Simulation summary

crystal, system, method, remark, result
"As dangling bond (backed by one Al, one Ga and one In) with added NH2 near the interface of Al2O3 on As-terminated In0.5Ga0.5As(001)", "0.8 Å into the In0.5Ga0.5As from interface 2, the lower As-terminated (001) face of In0.5Ga0.5As against Al2O3", HISS, "one site in one model; the defect moves or rebonds away from this site; the site was built around H, so may be tight; a lower structure may be missing; the passivant also bonds to other atoms; not checked against measurements", "binding energy (positive if bound) relative to a free NH2 radical, Fermi level at the VBM of In0.5Ga0.5As 2.32 eV; NH2-radical binding energy, positive if bound, Fermi level at the gap center of In0.5Ga0.5As 2.73 eV"
Ga dangling bond (backed by three N) with added NH2 near the interface of Al2O3 on Al0.25Ga0.75N(0001), "0.8 Å into the Al0.25Ga0.75N from interface 1, the Ga face, (0001), of Al0.25Ga0.75N against Al2O3", r2SCAN, "one site in one model; the site was built around H, so may be tight; a lower structure may be missing; its depth differs with its charge; not checked against measurements", "NH2-radical binding energy (bound if >0), q = +1 before and after binding 1.14 eV; binding energy (positive if bound) relative to a free NH2 radical, Fermi level at the VBM of Al0.25Ga0.75N 1.14 eV"